[PBEsol on r²SCAN geometries] C1 Ti1 in Fm-3m, no. 225, Au_{C}, chemical potentials bounded by the elemental phases or spontaneous vacancy formation, competing compounds not considered (remark: not checked against measurements): Au impurity formation energy in the Ti-rich limit, referenced to bulk Au = 4.19 eV, Au impurity formation energy in the C-rich limit, referenced to bulk Au = 4.86 eV
[RPBE//rev-vdW-DF2] MoOCl3* dissociation to MoCl3* and O* on the Mo/N termination of β-Mo2N(001) (remark: this method puts whole depositions too far uphill): surface reaction energy ΔE, each adsorbate in its own cell = 1.03 eV